Simulation summary

According to PBEsol (partly with r²SCAN force constants) + T-matrix and Boltzmann transport, substitutional W (WSi) in diamond cubic elemental silicon (neutral, 2 unpaired electrons) (remark: the same calculation in r2SCAN missed its lab check; leaves out scattering by the defect's spin or reorientation; from a small supercell, whose images affect the defect strongly) has a lattice thermal conductivity κ_L (300 K, 1e17 defects/cm³) of 129 W m-1 K-1, a phonon thermal conductivity at 300 K and a defect density of 1 × 10¹⁸ cm⁻³ of 120 W m-1 K-1, a 300 K lattice thermal conductivity at a defect density of 1E19 cm-3 of 93.1 W m-1 K-1 and a k_ph (300 K, defect conc. 1e20 cm⁻³) of 45.7 W m-1 K-1.